At the the study of a defect in HSE06 (with r2SCAN's lattice and size correction) level, F(O) in Ca2PO3N (No. 62) shows a HSE06 defect acceptor level above the VBM of 3.12 eV, a deepest defect level from the nearest band edge (HSE06) of 2.33 eV and an EC − ED for F (HSE06) of 2.33 eV.
At the the study of a defect in HSE06 (with r2SCAN+rVV10's lattice and size correction) level, Cl on S's site in K2(SH)I (P21/m) shows a HSE06 defect acceptor level above the VBM of 2.70 eV, a deepest defect level from the nearest band edge (HSE06) of 2.00 eV and a HSE06 donor transition level of the dopant below the conduction-band minimum of 2.00 eV.
At the a hydrogen-like model (on r2SCAN+rVV10's band mass) level, V(Cu) in Cu2InGaTe4 (No. 82) (remark: a hydrogen-like estimate) shows a HSE06 defect acceptor level above the VBM of 0.03 eV and a deepest defect level from the nearest band edge (HSE06) of 0.03 eV.
According to the study of a defect in HSE06 (with r2SCAN's lattice and size correction), W on Nb's site in Ba2Nb2O7 (C2/m) has a HSE06 defect acceptor level above the VBM of 4.70 eV, a deepest defect level from the nearest band edge (HSE06) of 1.49 eV and a HSE06 donor transition level of the dopant below the conduction-band minimum of 1.49 eV.